Simulation summary

crystal & symmetry & functional & remark & CBM effective mass [m₀] \\
\hline
BaPb4Te5 & Immm, no. 71 & SCAN & doubtful & 0.16 \\